HSE gives Ca2LaGeS4Cl3 (Cmc21) a calculated least direct gap of 3.77 eV and a calculated band gap with spin-orbit coupling of 3.56 eV.